{"compound": "orthorhombic Co1 Fe2 Ni3", "space_group": "Cmmm, #65", "system": "(100) surface, 6.9 Å film", "method": "r²SCAN", "mean nearest-neighbor separation [Å]": 2.437, "z_max − z_min of the slab's atomic positions [Å]": 5.258, "minimum interatomic distance [Å]": 2.428}
{"compound": "PtPdTe2Se2", "space_group": "Pc", "system": "(010) surface, 13.0 Å film", "method": "r²SCAN", "mean nearest-neighbor separation [Å]": 2.610, "z_max − z_min of the slab's atomic positions [Å]": 11.47, "minimum interatomic distance [Å]": 2.551}